Compound; Symmetry; Case; Functional; Remark; Result; lab value
Ta4As5P3; P1; -; DFT-r2SCAN; -; formation enthalpy -0.60 eV per atom; -
KNaSn2Bi2; P4mm; -; DFT-HSE06; without LO-TO splitting; ω_max(Γ) 129 cm^-1; -
platinous sulfide; P4_2/mmc, No. 131; -4.5% biaxial strain in the (100) plane, other dimensions held; M11; -; calculated minimum direct energy gap 6.461 eV; unstrained PtS (P42/mmc): optical gap 0.8 eV (300 K, direct)
Hg3ZnSeSTe2; Amm2, No. 38; -; DFT-PBEsol; -; formation enthalpy -0.23 eV per atom; -